Computed values

formula & symmetry & case & method & remark & result & observed \\
\hline
ordered Sn$_{0.5}$Ge$_{0.5}$O$_{2}$ & No. 13 & - & r2SCAN & without LO-TO splitting & highest phonon wavenumber at q = 0 (without LO–TO splitting) 791 cm⁻¹ & - \\
ordered Hg$_{0.5}$Zn$_{0.5}$Te & No. 115 & +3% (001) biaxial strain & PBEsol & doubtful: the gap is so narrow that the bands may be crossed or inverted & calculated band gap 0.1 eV & - \\
HfZrSe$_{3}$Te & No. 156 & - & rVV10 & without LO-TO splitting & highest phonon wavenumber at q = 0 (without LO–TO splitting) 236 cm⁻¹ & - \\
chalcopyrite zinc tin diphosphide & No. 122 & ε$_{biax}$ = +2% in the (001) plane, all other strains zero & B3LYP & - & calculated band gap 1.7 eV & unstrained ZnSnP2 (I-42d): band gap = 1.66 eV \\
InAl3N3P & Pm & - & LAK & - & calculated minimum direct band gap 0.635 eV & - \\
Cu2HgSnSe2Te2 & Fmm2 & - & PET-OMat-S (machine-learned potential) & - & G$_{VRH}$ 18.55 GPa; Young's modulus (Voigt–Reuss–Hill average) 49.23 GPa; max. Γ phonon freq. (computed cell) 194.8 cm⁻¹; Poisson's ratio (Voigt–Reuss–Hill average) 0.327; aggregate compressional wave velocity V$_{P}$ 3.379 km/s; transverse wave speed c$_{T}$ in a polycrystalline solid 1.714 km/s & - \\
La$_{2}$Cu$_{3}$Si & No. 25 & - & N12 & - & cell volume per atom 21 Å^3/atom & - \\
Ni$_{2}$CuAl & No. 119 & - & LDA (VWN) & - & density of states N(E) averaged over approximately E$_{F}$ ± 0.2 eV 0.509 states/eV per atom; average Fermi velocity 4.814 10⁵ m/s & - \\
Cs$_{4}$Li$_{4}$Te$_{3}$Se & No. 107 & - & PBEsol & - & lowest Γ-point phonon frequency excluding acoustic modes (imaginary reported as negative) 44.40 cm⁻¹; mean electronic dielectric constant ε$_{∞}$ 4.793; n$_{∞}$ (orientational average) 2.189; optical anisotropy Δn (n$_{e}$ − n$_{o}$) -0.102 & - \\
GaAl$_{3}$As$_{2}$PSb & No. 6 & - & LDA & doubtful: the gap is so narrow that the bands may be inverted & effective mass of electrons 0.08 m₀ & - \\
RhO$_{2}$F$_{6}$ & No. 2 & pressure: 8 GPa & PBEsol+SOC & - & magnetization M 0.2 Bohr magnetons per atom & - \\
tetragonal VIr & - & +1% (100) biaxial strain & AM05 & - & lowest Γ-point phonon frequency excluding acoustic modes (imaginary reported as negative) 177.1 cm⁻¹ & - \\
Sr$_{2}$Bi$_{2}$O$_{2}$S$_{3}$ & No. 12 & - & TASK & - & m$_{h}$* (harmonic average over directions) 0.591 m₀ & - \\
Ba4S3Te & Pmmm & - & HSE06 & - & cell volume per atom 36 Å^3/atom & - \\
Sr$_{2}$ZnSe$_{2}$F$_{2}$ & No. 115 & - & HSE06 & - & D$_{calc}$ 4.937 g cm⁻³; avg. NN distance r$_{NN}$ 2.489 Å; a-axis length 4.032 Å; unit cell dimension c 9.031 Å; ⟨d⟩ from the Se site to its 2 NNs 2.510 Å & - \\
MnFe$_{2}$Ni & No. 123 & pressure: 2.5 GPa & PET-OMat-S (machine-learned potential) & doubtful: it relaxed to a cell whose proportions differ from the given one's by over 8% & cell volume per atom 10 Å^3/atom & - \\